First-principles data

With DFT (PBEsol), we obtain for triclinic BeCdGeS3O (space group P1) a directional harmonic mean hole mass ⟨1/mh*⟩⁻¹ of 1.552 mₑ, a polycrystalline shear modulus in the Voigt-Reuss-Hill approximation of 27.44 GPa, an E_VRH of 71.38 GPa, a highest Γ-point phonon frequency of the simulation cell of 792.8 cm^-1, a mixing energy relative to BeCdGeO4 and BeCdGeS4 in the I-4 structure of 33.13 meV atom⁻¹ and a polycrystalline Poisson's ratio ν (Hill average) of 0.301.
With DFT (PBEsol), we obtain for cubic DyPtBi intermetallic (space group F-43m) an atomic volume of 24.7 Å3/atom.
Calculations on ZnWO4 (space group P2/c) (-1% uniaxial strain along [010]) with DFT-LDA yield a strain energy of 0.577 meV atom⁻¹ and a uniaxial stress σ (positive in tension) of -1.645 GPa.
With DFT (PBEsol), we obtain for orthorhombic Sn2PbSiO8 (space group Imm2) (remark: doubtful) a mean κ_lat (T = 300 K) of 9.201 W/mK and an orientation-averaged phonon thermal conductivity at 300 K for isotopically pure material of 9.294 W/mK.
With DFT (PBEsol), we obtain for rhombohedral Zr3BN (space group R32) a compression modulus of 170 GPa.
Calculations on Sr2MnO2Cl2 (space group I4/mmm) with r²SCAN+rVV10 yield an enthalpy of formation of -2.71 eV per atom.
With DFT-LDA, we obtain for tetragonal barium platinum arsenide (BaPt2As) (space group I-42d) (uniaxially strained by -1% along [110]) (remark: doubtful) a mean density of states in a window of roughly ±0.2 eV centred on EF of 0.275 states/eV per atom.
Calculations on tetragonal MoPt3Zn2 intermetallic (space group P4/mmm) with PET-OMat-S (machine-learned potential) yield a second-order elastic constant C44 of 81.51 GPa, a polycrystalline Poisson's ratio ν (Hill average) of 0.326, a longitudinal sound speed in the polycrystalline material of 4.412 km s⁻¹, a transverse acoustic velocity vT in polycrystalline form of 2.243 km s⁻¹ and a θD^el of 304.1 K.